First-principles data

MS-PBEl predicts that Co3BSn (space group Pm-3m, No. 221) has a DOS within ~0.4 eV of EF of 0.775 states/eV per atom. GGA-PBEsol gives RbNaMgO2 (rubidium sodium magnesium oxide) (space group C2/c, No. 15) an isotropic shear modulus μ (Hill approximation) of 15.47 GPa, an aggregate Young's modulus Y (VRH) of 42.34 GPa, a Hill-averaged Poisson ratio of 0.368, a polycrystalline P-wave velocity of 4.636 km s⁻¹ and a vt (polycrystal) of 2.116 km s⁻¹. r²SCAN predicts that CdZn5Se4Te2 (space group P31m, No. 157) has a B0 of 57 GPa. GGA-PBEsol gives Sc3S2 (space group R-3m) a heat of formation of -1.61 eV per atom. optB88-vdW predicts that a neutral As-site vacancy (V(As)) in Ti6AlAs2 (titanium aluminum arsenide) (space group P31m, No. 157) (relative to the pure elements, supercell of 27 atoms) (remark: doubtful: it includes the strain energy of another functional's geometry) has a formation energy of 4.01 eV. OFR2 gives La2NiN2 (space group I4/mmm) (remark: doubtful: the average over energy may be far from the value at the Fermi level itself, and can even change the other way) a DOS within ~0.4 eV of EF of 0.405 states/eV per atom. r²SCAN gives CdNb2O6 (space group C2/m) an avg. distance from Nb to its 6 NNs of 2.025 Å. GGA-PBEsol gives the (100) surface of Sn2MnTe4 (tin manganese telluride) (space group C2/m, No. 12) (thickness t = 6.8 Å) a mean nearest-neighbour distance of 2.804 Å, a separation of the film's two opposite outermost atomic planes of 5.524 Å and a shortest nearest-neighbor distance of 2.694 Å. GGA-PBEsol predicts that the (11-20) surface of Ta2NbWC2 (tantalum niobium tungsten carbide) (space group P3m1, No. 156) (thickness t = 6.2 Å) has an E_surf of 3.76 J/m². BEEF-vdW predicts that a Co-on-Nb substitution (Co(Nb)) in NbS (niobium sulfide) (space group P3m1, No. 156) (1 out of 18) has a DOS within ~0.4 eV of EF of 0.561 states/eV per atom. r²SCAN gives a neutral In-on-Zn antisite (In(Zn)) (4-fold site) in Mg-La-Zn-In compound MgLa2Zn3In4 (space group P-4m2, No. 115) (30 atoms per supercell) a mean radial displacement of the defect's first coordination shell (positive outward) of 0.122 Å and a largest displacement of a host atom of 0.127 Å. GGA-PBEsol predicts that a neutral Bi-on-Pd antisite (Bi(Pd)) (site 1 of 4) in Hf-Pd-Bi compound HfPd9Bi2 (space group P4/mmm, No. 123) (relative to the pure elements, supercell of 24 atoms) has a formation energy of 3.23 eV. MS-PBEl predicts that a neutral In-site vacancy (V(In)) (site 2 of 2) in In2Ga5PAs6 (space group R3m, No. 160) (42 atoms per supercell) (remark: doubtful: the moment doesn't fit the electron count, so bands are partly filled on this k-mesh) has a net spin magnetization integrated over the cell of 0.775 μB and a largest atomic spin magnetic moment of 0.181 μB. HSE predicts that Nb3C2 (niobium carbide) (space group P4/mbm, No. 127) has a C33 of 485.6 GPa, a C44 of 149.1 GPa, a Hill-averaged Poisson ratio of 0.266, a polycrystalline P-wave velocity of 7.694 km s⁻¹, a vt (polycrystal) of 4.347 km s⁻¹ and a ΘD (elastic) of 630.4 K. r2SCAN+SOC predicts that neutral H in an interstitial position (H(i)) in Rb3As2 (rubidium arsenide) (space group C2/c, No. 15) (30 atoms per supercell) has a DOS within ~0.4 eV of EF of 0.731 states/eV per atom. r²SCAN predicts that the (010) surface of RhNbO4 (space group P2/c) (11.4 Å film) has an electron affinity χ of 5.73 eV. HSE gives a Co-on-Rh substitution (Co(Rh)) in YRuRh2C (yttrium ruthenium rhodium carbide) (space group Cmmm, No. 65) (1 out of 12) (remark: doubtful: it includes the strain energy of another functional's geometry) a ΔE_sub of 0.14 eV. r²SCAN predicts that a Cl-on-Se substitution (Cl(Se)) (site 3 of 3) in ordered CdSe0.75Te0.25 (space group Pm, No. 6) (1 out of 12) has a ΔE_sub of 0.51 eV. r2SCAN+D3(BJ) gives a Rh-on-S substitution (Rh(S)) (site 1 of 3) in V5S8 (vanadium sulfide) (space group C2/m, No. 12) (1 out of 16) (remark: doubtful: it includes the strain energy of another functional's geometry) a ΔE_sub of 3.02 eV. HSE predicts that BaCaY4O8 (barium calcium yttrium oxide) (space group F-43m, No. 216) has a calculated band gap Eg of 5.25 eV. HSE gives a 2D sheet of BiSeBr a cell length a of 4.141 Å and a vertical height h between the lowest and highest atoms of 3.426 Å. r²SCAN predicts that a Nb-on-W substitution (Nb(W)) in HfWC (hafnium tungsten carbide) (space group P31m, No. 157) (doped with 11.1% niobium) has a cell length a of 5.422 Å, a length of lattice vector c of 4.972 Å, an average nearest-neighbor distance at the 3-coordinate dopant site of 2.183 Å and a volumetric strain based on volume per atom of 0.824 %. GGA-PBEsol gives a (10-10) film of WRu5 (about 8 Å thick ({11-20} on the underlying hexagonal axes), with Ir for the outermost Ru) a DOS within ~0.2 eV of EF of 1.090 states/eV per atom. HSEsol predicts that a 2D sheet of HfNbSnS6 (hafnium niobium tin sulfide) (space group P312, No. 149) (2 monolayers) (remark: doubtful: the k-mesh, or the interpolation on it, may be too coarse) has a work function φ of 5.87 eV.